Simulation summary

Formula & Symmetry & System & Theory & Result \\
\hline
SrCu2Se2 & P-3m1 & - & r2SCAN & a-axis lattice constant 4.161 Å; length of lattice vector c 7.018 Å \\
hcp nickel & - & substitutional Ga atom (Ga$_{\mathrm{Ni}}$), sublattice concentration 1/36 & r2SCAN & a-axis lattice constant 2.451 Å; length of lattice vector c 4.069 Å; ⟨d⟩ from the doped site to its 12 NNs 2.478 Å; ΔV$_{atom}$/V$_{atom}$ 0.524 % \\
tetragonal MnCo$_2$Ga$_3$ & P4/mmm & - & r2SCAN & a-axis lattice constant 2.788 Å; length of lattice vector c 9.519 Å \\
orthorhombic UMoB$_4$ & Cmmm & - & PBEsol & a-axis lattice constant 7.281 Å; b-axis lattice constant 9.284 Å; length of lattice vector c 3.621 Å; density 10.24 g/cm3; mean NN distance 1.981 Å; average distance from Mo to its 11 nearest neighbors 2.395 Å \\
tetragonal Nb$_2$Ge & I4/mcm & - & r2SCAN & a-axis lattice constant 6.194 Å; length of lattice vector c 5.327 Å \\
CaCuBN & P4/nmm & Cd substituting for Ca, 1 in 8 & r2SCAN & a-axis lattice constant 3.508 Å; length of lattice vector c 7.886 Å; ⟨d⟩ from the doped site to its 5 NNs 2.473 Å; ΔV$_{atom}$/V$_{atom}$ -0.539 % \\
tetragonal germanium(IV) sulfide (GeS$_2$) & P4$_2$/nmc & Se-on-Ge substitution (Se$_{\mathrm{Ge}}$), sublattice concentration 1/8 & r2SCAN+D3(BJ) & a-axis lattice constant 3.455 Å; length of lattice vector c 11.47 Å; ⟨d⟩ from the doped site to its 4 NNs 2.421 Å; ΔV$_{atom}$/V$_{atom}$ 1.960 % \\
cubic potassium tantalum oxide (KTaO$_3$) & Pm$\bar{3}$m & Sr-on-K substitution (Sr$_{\mathrm{K}}$), 12.5% Sr substitution & r2SCAN & a-axis lattice constant 3.994 Å; ⟨d⟩ from the doped site to its 12 NNs 2.776 Å; ΔV$_{atom}$/V$_{atom}$ 0.307 % \\